Task: estimate the r²SCAN+D4 result for wurtzite carborundum (initial structure: wurtzite) (remark: doubtful: it includes the strain energy of another functional's geometry).
Answer: energy relative to the P3m1 structure 4.18 meV/atom